First-principles data

Within HSE06, a missing Si atom near the SiO₂/4H-SiC(11̄00) interface (3.7 Å past interface 1 into 4H-SiC, position bonded to 4 carbon atoms) (remark: one site in one model; this method missed its lab check) is found to have a transition level above valence band of 4H-SiC (-1/-2) of 2.28 eV, a transition level below conduction band of 4H-SiC (-1/-2) of 0.85 eV, a transition level above valence band of amorphous SiO2 (-1/-2) of 4.43 eV, a transition level below conduction band of amorphous SiO2 (-1/-2) of 3.04 eV, a transition level above valence band of 4H-SiC (-2/-3) of 2.86 eV and a transition level below conduction band of 4H-SiC (-2/-3) of 0.28 eV.